Crystal	Symmetry	Method	Result
Ga₅Zn₇	C2/m	r2SCAN meta-GGA	mean Bader charge (Zn) 0.04 e; mean Bader charge (Ga) -0.06 e
Al₇Th₂	Pbam	r2SCAN meta-GGA	mean Bader charge (Th) 1.27 e; mean Bader charge (Al) -0.36 e